Computed values

compound; case; theory; θ_max(Cl–Si–N) [°]
gaseous SiCl3(NEtMe)⁻; doublet, anion of: trichloro(ethylmethylamino)silane; ωB97X-D3(BJ); 104
gaseous SiCl4(NHMe2)⁻; doublet, anion of: tetrachloro(dimethylamine)silicon; ωB97X-D3(BJ); 175